DFT results

DFT-PBEsol run on Na2Ca2SbBi (space group P4mm, #99) (remark: doubtful) finished: harmonic mean of the directional hole effective masses = 1.110 mₑ
DFT-r2SCAN run on BaSrMg2SeS3 (space group Pmm2, #25) finished: harmonic mean of the directional hole effective masses = 0.615 mₑ, frequency of the highest optical mode at Γ in the computed cell = 349.3 cm⁻¹, energy of mixing ΔE_mix (reference states: Ba2Mg2SeS3 and Sr2Mg2SeS3, both in space group Pmm2) = 11.22 meV per atom
DFT-r2SCAN run on wurtz-stannite AgCd2GaSe4 (space group Pmn21) finished: harmonic mean of the directional hole effective masses = 0.290 mₑ
DFT-PBEsol run on KCdYF6 (space group P312, #149) (remark: doubtful) finished: harmonic mean of the directional hole effective masses = 8.474 mₑ
DFT-r2SCAN run on BaAl2S4 (space group I422) (remark: doubtful) finished: harmonic mean of the directional hole effective masses = 1.793 mₑ
r2SCAN+D3(BJ) run on Cs2RbKCl4 (space group P2/m) (remark: doubtful) finished: harmonic mean of the directional hole effective masses = 2.004 mₑ
DFT-PBEsol run on MgSiPAs (space group I212121, #24) finished: harmonic mean of the directional hole effective masses = 0.281 mₑ, G_VRH = 29.32 GPa, E_VRH = 76.96 GPa, isotropic Poisson ratio (VRH) = 0.312, longitudinal wave speed cL in a polycrystal = 5.988 km s⁻¹
MS-B86bl run on Rb2InBiIBr5 (space group P1) finished: harmonic mean of the directional hole effective masses = 0.180 mₑ
DFT-r2SCAN run on Ag3SeO4F (space group P-43m, #215) finished: harmonic mean of the directional hole effective masses = 1.683 mₑ
MS1 run on SrCaZnN2 (space group I4mm, #107) finished: harmonic mean of the directional hole effective masses = 0.805 mₑ
DFT-r2SCAN run on Rb2Zn2PAs (space group P-6m2, #187) finished: harmonic mean of the directional hole effective masses = 0.165 mₑ
DFT-HSE06 run on Ba2BiSbO5 (space group P21, #4) (remark: doubtful) finished: harmonic mean of the directional hole effective masses = 1.319 mₑ
DFT (LDA) run on CdZn3Se3Te (space group R3m) finished: harmonic mean of the directional hole effective masses = 0.197 mₑ, G_VRH = 24.88 GPa, E_VRH = 65.88 GPa, c11 = 102.8 GPa, c12 = 46.11 GPa
DFT-PBEsol run on magnesite (magnesium carbonate) (space group R-3c, #167), ε_biax = +1.5% in the (0001) plane, all other strains zero finished: harmonic mean of the directional hole effective masses = 3.056 mₑ, E_strained − E_unstrained = 3.652 meV per atom, half-trace of the in-plane stress tensor (compression negative) = 4.640 GPa
SCAN run on GaSeBr (space group P21/m) finished: harmonic mean of the directional hole effective masses = 0.801 mₑ
DFT-PBEsol run on LaY2LuO6 (space group P3m1, #156) finished: harmonic mean of the directional hole effective masses = 1.242 mₑ, G_VRH = 41.20 GPa, E_VRH = 112.9 GPa, c11 = 235.2 GPa, c12 = 152.9 GPa